First-principles data

Calculations on a neutral Os antisite on the Hf site in HfOsP in P31m (27-atom cell) with MS2 yield a density of states within about 0.4 eV of the Fermi level of 0.413 states/eV per atom.
Calculations on ZrIrAl2 in Cmcm with r²SCAN yield a formation energy of -0.90 eV per atom.
With AM05, we obtain for Li replacing Zn (site 3 of 5) in CdZn5Se3Te3 in Cm (1 in 15) (remark: doubtful: it includes the strain energy of another functional's geometry) a substitution energy of -0.24 eV.
Calculations on As replacing S (6-fold site) in BaScCuS3 in Cmcm (1 in 18) with SCAN+rVV10 (remark: doubtful: it includes the strain energy of another functional's geometry) yield a substitution energy of 2.96 eV.
With PBEsol, we obtain for ordered CrHf0.5Zr0.5N2 in R3m a formation energy of -1.18 eV per atom.
With BEEF-vdW, we obtain for a neutral H interstitial in SrNiSi2 in R3m (32-atom cell) a density of states within about 0.4 eV of the Fermi level of 0.293 states/eV per atom.
With r²SCAN+D3(BJ), we obtain for a two-dimensional structure of Pd5BiSe2 in I4/mmm (2 layers) (remark: doubtful) a density of states within about 0.2 eV of the Fermi level of 0.536 states/eV per atom.
Calculations on a neutral H monovacancy in CaMnAsH in P4/nmm (32-atom cell) with r²SCAN yield a density of states within about 0.4 eV of the Fermi level of 0.372 states/eV per atom, a spin polarisation near the Fermi level of -23.56 %, a net spin moment of the cell of 35.17 μB and a largest spin moment on one atom of 4.208 μB.
With r²SCAN+D3(BJ)-ATM, we obtain for the (001) facet of Hf2CN in I4_1/amd (9.1 Å film) a density of states within about 0.2 eV of the Fermi level of 0.153 states/eV per atom.
With PBEsol, we obtain for NaLi2AsO4 in Pmn21 a volume of 11.5 Å³ per atom.
Calculations on the (100) surface of RbLiZnO2 in I-4m2 (7.0 Å film) with PBEsol yield a surface energy of 0.68 J/m².
Calculations on rutile titanium(IV) oxide in P4_2/mnm with r²SCAN0 yield a calculated band gap of 4.47 eV. Measurements on TiO2 (P42/mnm) find a band gap of 3.05 eV (rutile, crystalline).